With PW91, we obtain for Cd$_{2}$AsCl (No. 156) (-1% uniaxial strain along [0001]) a strain energy of 0.226 meV per atom and a tension-positive uniaxial stress of -0.213 GPa. With GGA-PBE, we obtain for HfZr3Au6In6 (I-42m) a DOS within ~0.4 eV of E$_{F}$ of 0.648 states/eV per atom. With GGA-PBE, we obtain for InFe$_{2}$GaO$_{6}$ (No. 164) (+1.5% biaxial strain in the (10-10) plane) a net magnetic moment μ of 0.86 μ_B/atom. Calculations on VNbO$_{4}$ (No. 51) (+3% uniaxial strain along [010]) with r2SCAN+D3(BJ)-ATM yield a net magnetic moment μ of 0.28 μ_B/atom. With GGA-PBEsol, we obtain for CoCu$_{5}$Sn$_{6}$ (No. 164) (-1% uniaxial strain along [1-100]) a volume of 17.9 Å³ per atom. Measurements on CuAl2 (θ, I4/mcm) find a formation enthalpy of -40.2 kJ/mol. With PET-MAD-S 1.6 (machine-learned potential), we obtain for CuAl$_{2}$ (No. 139) an enthalpy of formation of -0.12 eV/atom. With GGA-PBE, we obtain for Hf₂SrBaO₆ (Fm3̄m, cubic) a volume of 14.5 Å³ per atom. Calculations on KCoNiIn$_{9}$ (No. 187) (+2.4% biaxial strain in the (10-10) plane) with PET-MAD-S 1.6 (machine-learned potential) yield a volume of 24.2 Å³ per atom. Calculations on V$_{2}$CN (No. 123) with RPBE yield a DOS within ~0.2 eV of E$_{F}$ of 0.670 states/eV per atom and an average Fermi velocity of 4.459 10⁵ m/s. When HfTiO4 (Pbcn) is measured, the density is 7.21 g/cm³. Calculations on HfTiO4 (R-3m) with r²SCAN yield a density of 8.079 g/cc, an average nearest-neighbor distance ⟨d$_{NN}$⟩ of 2.098 Å, a lattice constant a of 3.500 Å, a cell parameter along the c axis of 16.88 Å and an avg. NN distance at the Ti site (8 neighbors) of 2.106 Å. With GGA-PBEsol, we obtain for Ba$_{2}$SrTi$_{3}$O$_{9}$ (No. 65) (+1.2% uniaxial strain along [100]) an electron band mass of 0.56 m₀. With PET-OMAD-S (machine-learned potential), we obtain for Sr2HfTiO6 (P4/mmm) (remark: doubtful: the cells may differ in a second way, such as a distortion that only some of them made, so their differences needn't come from the stated change) an energy relative to the ordered Pmm2 structure of 0.850 meV per atom. With r2SCAN+rVV10, we obtain for InS (No. 187) a lowest zone-center optical phonon frequency (negative if imaginary) of 21.61 1/cm. With PBE+D3(BJ), we obtain for ordered Mo$_{0.5}$W$_{0.5}$S$_{2}$ (No. 12) (-0.5% biaxial strain in the (100) plane) a lattice constant a of 24.84 Å, a unit-cell edge length b of 3.136 Å, a cell parameter along the c axis of 5.432 Å, a density of 6.565 g/cc, an average nearest-neighbor distance ⟨d$_{NN}$⟩ of 2.398 Å and a minimum first-shell coordination distance d$_{min}$ of S of 2.396 Å. Calculations on In5Al3P8 (R3m) (R3m order with 25% unlike pairs) with GGA-PBEsol yield a lattice constant a of 4.046 Å, a cell parameter along the c axis of 79.40 Å, a density of 3.995 g/cc and an average nearest-neighbor distance ⟨d$_{NN}$⟩ of 2.445 Å. Calculations on AuBe5-type ZrNi$_{5}$ (No. 216) (-1.6% biaxial strain in the (111) plane) with PET-OMat-S (machine-learned potential) yield a volume of 12.2 Å³ per atom. With GGA-PBEsol, we obtain for KFeCl$_{3}$ (No. 62) (+1.5% biaxial strain in the (010) plane, other dimensions held) an average nearest-neighbor distance ⟨d$_{NN}$⟩ of 2.562 Å, a minimum first-shell coordination distance d$_{min}$ of K of 3.154 Å and a longest K–X distance (X = first-shell neighbor) of 3.385 Å. With r²SCAN, we obtain for YIn$_{2}$AlO$_{6}$ (No. 146) an enthalpy of formation of -2.64 eV/atom. Calculations on 2H-AlN (-1% uniaxial strain along [11-20]) with MEAM (force field) yield a strain energy of 0.641 meV per atom and a tension-positive uniaxial stress of -2.019 GPa. Calculations on a 2D sheet of In$_{2}$GaSb$_{3}$S$_{9}$ with LDA (remark: doubtful) yield an E$_{vac}$ − E$_{CBM}$ of 4.64 eV. With PBE+D4, we obtain for InCu$_{7}$O$_{4}$ (No. 12) a calculated bandgap energy of 0.33 eV. Calculations on ordered Ta$_{0.4}$Nb$_{0.6}$P (No. 71) with GGA-PBE (remark: doubtful: it includes the strain energy of another functional's geometry) yield an enthalpy of formation of -0.58 eV/atom. With revPBE+D3(BJ), we obtain for orthorhombic CsAgCl$_{2}$ an electron band mass of 0.41 m₀. Calculations on ZnPt (No. 221) with WC yield a DOS within ~0.2 eV of E$_{F}$ of 0.460 states/eV per atom.